First-principles data

| Crystal | System | Method | Remark | q(EF = E_VBM), Si0.5Ge0.5 [e] | Stable charge state for the Fermi level at the Si0.5Ge0.5 conduction band minimum [e] |
|---|---|---|---|---|---|
| Si_2Ge≡Ge• dangling bond with added O, near the SiO2/relaxed Si0.5Ge0.5(001) interface | 0.9 Å into the Si0.5Ge0.5 from interface 1 | HISS | one site in one model; shallow levels aren't counted; a lower structure may be missing; the passivant also bonds to other atoms; its rebonding leaves an atom further out short of a bond | 1 | -1 |